{"compound": "B2 LaIn", "method": "GGA-PBEsol", "B0 [GPa]": 54}
{"compound": "In₇Sb₂₅S₄₈", "space_group": "Cm, monoclinic", "system": "spin-restricted", "method": "HSE06+D3", "computed band gap [eV]": 1.8}
{"compound": "CaBi2Nb2O9", "space_group": "Cmc21", "method": "r²SCAN", "hole polaron level depth (ε_pol − E_VBM) [eV]": 1.23, "hole self-trapping energy [eV]": 0.45}
{"compound": "scheelite-type ThGeO₄", "method": "G0W0@r2SCAN", "computed electronic energy gap Eg in the G0W0 approximation [eV]": 7.14}
{"compound": "CdMnCr₄S₈", "space_group": "F4̄3m, cubic", "method": "r²SCAN", "formation energy [eV atom⁻¹]": -1.1}
{"compound": "Sc₈CN₃", "space_group": "R3̄m, rhombohedral", "method": "r2SCAN, with the LDA for the positron", "bulk positron lifetime [ps]": 193}
{"compound": "Zr6CoBi2", "space_group": "P-62m", "method": "r²SCAN", "shear modulus [GPa]": 63, "E [GPa]": 160}
{"compound": "A15 Mo3Sn", "space_group": "Pm-3n", "system": "(110) surface", "method": "r²SCAN", "electron work function [eV]": 4.5}